Simulation summary

Compound; Space group; Case; Method; Remark; Result
HZO; #7; pair made of a tantalum-for-hafnium substitution and interstitial oxygen, alloy with ordered site occupancies, energetically preferred defect structure taken separately for each charge; DFT-HSE06; not checked against measurements; "algebraically smallest eigenvalue of Pij, the elastic dipole tensor, in the +1 charge state with EF at the valence-band edge (positive if the crystal expands) -5.6 eV; middle eigenvalue of the elastic dipole tensor, charge state +1, EF at the valence band maximum (positive for lattice expansion) 6.0 eV; maximum principal elastic dipole, charge +1, EF − E_VBM = 0 (positive for expansion) 10.9 eV"
4H-silicon carbide; -; pair made of a sulfur-for-carbon substitution and a scandium-for-silicon substitution, minimum-energy configuration at every charge state; DD-r2SCAN; not checked against measurements; "algebraically smallest eigenvalue of Pij, the elastic dipole tensor, in the +1 charge state with EF at the valence-band edge (positive if the crystal expands) 10.5 eV; middle eigenvalue of the elastic dipole tensor, charge state +1, EF at the valence band maximum (positive for lattice expansion) 34.6 eV; maximum principal elastic dipole, charge +1, EF − E_VBM = 0 (positive for expansion) 34.6 eV"
zinc-blende GaAs; F-43m; Ga on As's site next to interstitial Li, in its lowest form at each charge; DD-r2SCAN; -; "minimum principal component of the elastic dipole tensor for q = 0 (positive = expansive) 1.0 eV; intermediate eigenvalue of the elastic dipole tensor in charge state 0 (positive for lattice expansion) 6.6 eV; largest principal value of the elastic dipole tensor in charge state 0 (positive for lattice expansion) 8.0 eV"
gallium nitride; -; pair made of a calcium-for-gallium substitution and a phosphorus-for-nitrogen substitution, minimum-energy configuration at every charge state; DFT-r2SCAN; not checked against measurements; "algebraically smallest eigenvalue of Pij, the elastic dipole tensor, in the +1 charge state with EF at the valence-band edge (positive if the crystal expands) 19.7 eV; middle eigenvalue of the elastic dipole tensor, charge state +1, EF at the valence band maximum (positive for lattice expansion) 30.9 eV; maximum principal elastic dipole, charge +1, EF − E_VBM = 0 (positive for expansion) 38.6 eV"
baddeleyite-type hafnium oxide; -; pair made of a lanthanum-for-hafnium substitution and a lithium interstitial, minimum-energy configuration at every charge state; DFT-r2SCAN; not checked against measurements; "minimum principal component of the elastic dipole tensor for q = 0 (positive = expansive) 18.5 eV; intermediate eigenvalue of the elastic dipole tensor in charge state 0 (positive for lattice expansion) 21.3 eV; largest principal value of the elastic dipole tensor in charge state 0 (positive for lattice expansion) 30.4 eV"
zinc oxide; -; pair made of a silver-for-zinc substitution and a silicon-for-zinc substitution, minimum-energy configuration at every charge state; DFT-r2SCAN; not checked against measurements; "algebraically smallest eigenvalue of Pij, the elastic dipole tensor, in the +2 charge state with EF at the valence-band edge (positive if the crystal expands) 3.2 eV; middle eigenvalue of the elastic dipole tensor, charge state +2, EF at the valence band maximum (positive for lattice expansion) 7.6 eV; maximum principal elastic dipole, charge +2, EF − E_VBM = 0 (positive for expansion) 10.7 eV"
cubic yttrium oxide; #206; pair made of a nitrogen-for-oxygen substitution and a silicon-for-yttrium substitution, minimum-energy configuration at every charge state; DFT-r2SCAN; not checked against measurements; "minimum principal component of the elastic dipole tensor for q = 0 (positive = expansive) -14.1 eV; intermediate eigenvalue of the elastic dipole tensor in charge state 0 (positive for lattice expansion) -12.5 eV; largest principal value of the elastic dipole tensor in charge state 0 (positive for lattice expansion) -9.1 eV"
alpha-alumina; #167; pair made of a fluorine-for-oxygen substitution and a hafnium-for-aluminum substitution, minimum-energy configuration at every charge state; DD-r2SCAN; "the supercell may bias an open shell's anisotropy; not checked against measurements"; "algebraically smallest eigenvalue of Pij, the elastic dipole tensor, in the -1 charge state with EF at the valence-band edge (positive if the crystal expands) 14.7 eV; middle eigenvalue of the elastic dipole tensor, charge state -1, EF at the valence band maximum (positive for lattice expansion) 26.6 eV; maximum principal elastic dipole, charge -1, EF − E_VBM = 0 (positive for expansion) 36.8 eV"
monoclinic zirconia; #14; pair made of a tantalum-for-zirconium substitution and an yttrium-for-zirconium substitution, minimum-energy configuration at every charge state; DD-r2SCAN; "the supercell may bias an open shell's anisotropy; not checked against measurements"; "algebraically smallest eigenvalue of Pij, the elastic dipole tensor, in the -1 charge state with EF at the valence-band edge (positive if the crystal expands) 3.1 eV; middle eigenvalue of the elastic dipole tensor, charge state -1, EF at the valence band maximum (positive for lattice expansion) 4.4 eV; maximum principal elastic dipole, charge -1, EF − E_VBM = 0 (positive for expansion) 8.4 eV"